K2Mn3(SO4)3(OH)2·2H2O (Cmc21, orthorhombic) was studied in r²SCAN+U shifted to the HSE06 gap, where its onset of direct absorption at 1 per μm equals 6.24 eV, its calculated onset above band gap equals 1.15 eV, its onset of direct absorption at 10 per μm equals 8.05 eV, its direct absorption at 589 nm equals 0.00 per μm and its efficiency of an ideal solar cell 0.5 μm thick by direct absorption equals 0.0 %.
CaMgO6Si2 (C2/c, monoclinic) was studied in HSE06, where its calculated least direct gap equals 6.40 eV and its calculated band gap with spin-orbit coupling equals 6.37 eV.
Gd2O7V2 (Fd-3m, cubic) was studied in HSE06, where its calculated least direct gap equals 2.18 eV.
AgBiSe3Sr (P21/m, monoclinic) was studied in r²SCAN shifted to the HSE06 gap with spin–orbit coupling, where its refractive index at 589 nm (at 5° from a) equals 3.79, its refractive index at 589 nm (nearly perpendicular to the ab plane) equals 3.95 and its refractive index at 589 nm (along b) equals 4.05.
Br7GaS (Pc, monoclinic) was studied in r²SCAN+rVV10, where its mean Bader charge (Ga) equals 1.40 e, its mean Bader charge (S) equals 0.36 e and its mean Bader charge (Br) equals -0.25 e.
CoFeGaGe (F-43m, cubic) was studied in r²SCAN, where its unscreened plasma energy of free electrons equals 3.80 eV, its lowest plasmon equals 20.15 eV, its plasmonic quality −ε1/ε2 at 633 nm equals 0.12, its sunlight absorbed by an opaque piece equals 46 %, its daylight through a 10 nm film equals 28 % and its mean interband ε2 from 800 to 2500 nm equals 30.
Al5BaIr2 (Immm, orthorhombic) was studied in r²SCAN, where its absorption of a small sphere in water (400 to 700 nm) equals 25 μm²/μm³ and its absorption of a small sphere in water (700 to 1350 nm) equals 6.8 μm²/μm³.
Ge2LaSr (Pmc21, orthorhombic) was studied in r²SCAN, where its field gradient Vzz (Sr) equals 2.26 ×10²¹ V/m², its field gradient's asymmetry (Sr) equals 0.27, its quadrupole coupling size (Sr) equals 16.6 MHz, its highest NQR line (Sr) equals 2.76 MHz, its field gradient Vzz (La) equals 8.82 ×10²¹ V/m² and its field gradient's asymmetry (La) equals 0.22.
MgN2Pa2Sb2 (C2/m, monoclinic) was studied in HSE06, where its calculated least direct gap equals 0.46 eV, its calculated band gap with spin-orbit coupling equals 0.30 eV and its calculated least direct gap with spin-orbit coupling equals 0.32 eV.
OTi (P1, triclinic) was studied in r²SCAN+U shifted to the HSE06 gap, where its calculated onset above band gap equals 0.44 eV, its onset of direct absorption at 10 per μm equals 1.33 eV, its direct absorption at 589 nm equals 51 per μm and its efficiency of an ideal solar cell 0.5 μm thick by direct absorption equals 14.8 %.
CsKO3Sn (Cmcm, orthorhombic) was studied in HSE06, where its calculated least direct gap equals 3.87 eV, its calculated band gap with spin-orbit coupling equals 3.81 eV and its calculated least direct gap with spin-orbit coupling equals 3.87 eV.
Sc3CuGe3 (C2/m) was studied in r²SCAN, where its plasma frequency equals 1.99 eV, its rms Fermi velocity equals 2.49 ×10⁵ m/s, its resistivity times mean free path equals 35.2 ×10⁻¹⁶ Ω m², its lowest plasma frequency equals 1.63 eV, its highest plasma frequency equals 2.44 eV and its resistivity times mean free path along best axis equals 23.9 ×10⁻¹⁶ Ω m².
Within r²SCAN+rVV10, Ce2I6La (P-1, triclinic) is found to have a magnetisation of 0.096 T.
Nb2PtV (P42/mmc, tetragonal) was studied in r²SCAN, where its formation energy equals -0.4 eV per atom.
Within r²SCAN, AuLi2NaO2 (Pnnm, orthorhombic) is found to have a volume of 12 Å³ per atom.
Within r²SCAN, K2TeF6 (P42/mnm) is found to have a nearest neighbours (Te–F) of 2.08 Å and a nearest neighbours (K–F) of 2.60 Å.
Within r²SCAN, CrGeHf (P-62m, hexagonal) is found to have a sizes of spin moments (with spin-orbit coupling, Hf) of 0.25 μB, a sizes of spin moments (with spin-orbit coupling, Cr) of 2.44 μB and a net spin moment (with spin-orbit coupling) of 2.12 μB per formula unit.
As3Ba3OTa (Pnma, orthorhombic) was studied in r²SCAN+rVV10, where its quadrupole coupling size (O) equals 0.232 MHz and its highest NQR line (O) equals 0.068 MHz.
Within r²SCAN, Mg2NiRh (Fm-3m, cubic) is found to have an electrons per atom (filled shells, Ni 3d) of 9.1, a band centre from the Fermi level (filled shells, Ni 3d) of -1.24 eV, an electrons per atom (filled shells, Rh 4d) of 9.0 and a band centre from the Fermi level (filled shells, Rh 4d) of -2.02 eV.
Cl12K4RhSb (P4/mmm, tetragonal) was studied in HSE06, where its calculated band gap with spin-orbit coupling equals 1.32 eV.
Li2NpO6Pb (R3, rhombohedral) was studied in HSE06, where its calculated band gap equals 2.6 eV.
Within r²SCAN, Co4Ni4Pt5 (I4/m, tetragonal) is found to have a resistivity times mean free path along worst axis of 15.2 ×10⁻¹⁶ Ω m² and a spin polarisation of current of 57 %.
Fe2InY (Pmma, orthorhombic) was studied in r²SCAN, where its log moment slope with log volume equals 0.68 and its hydrostatic bulk modulus equals 84.0 GPa.
Ca2PRh (Amm2, orthorhombic) was studied in r²SCAN, where its states at the Fermi level equals 0.29 per eV per atom.
RhRu3Y4 (Pmmm, orthorhombic) was studied in r²SCAN, where its states at the Fermi level equals 0.56 per eV per atom.
Within r²SCAN+U, Ba2O8Ti3Y (P4/mmm, tetragonal) is found to have a log moment slope with log volume of 4.01 and a hydrostatic bulk modulus of 132 GPa.
Within r²SCAN, Mg5O6Zn (C2/m, monoclinic) is found to have an electron mass (at 28° from the normal to the bc plane) of 0.36 m_e, an electron mass (along b) of 0.36 m_e and an electron mass (at 28° from c) of 0.36 m_e.
Within r²SCAN, IrLaMgZn2 (Imm2, orthorhombic) is found to have a reflectance (450 nm) of 59 %, a reflectance (550 nm) of 53 %, a reflectance (633 nm) of 61 % and a reflectance (650 nm) of 62 %.
Ir6Mg5Nb (Immm, orthorhombic) was studied in r²SCAN, where its nearest neighbours (Nb–Ir) equals 2.65 Å and its nearest neighbours (Mg–Ir) equals 2.67 Å.
Within r²SCAN shifted to the HSE06 gap with spin–orbit coupling, BeF3Fr (Pnma, orthorhombic) is found to have an onset of direct absorption at 1 per μm of 8.28 eV, a calculated onset above band gap of 0.18 eV, an onset of direct absorption at 10 per μm of 9.09 eV, a direct absorption at 589 nm of 0.00 per μm and an efficiency of an ideal solar cell 0.5 μm thick by direct absorption of 0.0 %.
Bi3Ca4La2O2 (I4/mmm, tetragonal) was studied in r²SCAN+rVV10, where its elastic constant (C11) equals 91.4 GPa, its elastic constant (C12) equals 46.5 GPa, its elastic constant (C13) equals 23.9 GPa, its elastic constant (C33) equals 120 GPa, its elastic constant (C44) equals 27.2 GPa and its elastic constant (C66) equals 60.2 GPa.
Within r²SCAN, Ga3Ge2Ni5 (Cmcm, orthorhombic) is found to have a volume of 13 Å³ per atom.